Pd8GaTe2 (No. 2), (0 0 1) slab, thickness t = 12.7 Å by PBEsol (remark: doubtful: the cells may differ in a second way, such as a distortion that only some of them made, so their differences needn't come from the stated change) -> WF 4.66 eV
Ti2S3 (P-31c), neutral Ti vacancy (site 3 of 3), 40-atom cell, Ti-rich by LDA (remark: doubtful: it includes the strain energy of another functional's geometry) -> formation energy E_f 4.10 eV
InAl2NP2 (I-4m2), (100) surface, 3.7 Å film by r²SCAN -> ionization potential 4.87 eV
Y2Sb (No. 139), Ge dopant on a Sb site, 1 in every 10 substituted by HSE06 -> ΔE_sub 0.71 eV
CsAgCl2, (001)-oriented film, ~11 Å thick, outermost Ag replaced by Cu by PBEsol+D3 -> EA 2.11 eV
Ba2Au (P-3m1), Ag substituting for Au, 1 in 9 by HSE06 -> ΔE_sub 1.16 eV
LaBiO4, (001) film, about 10 Å thick (on the ordered crystal's own axes) by PBEsol -> EA 5.17 eV
Hg2Zn4S3Se3 (No. 156) by DD-r²SCANH -> theoretical largest gap near EF 1.750 eV, theoretical ε(lowest unoccupied) − ε(highest occupied) 1.750 eV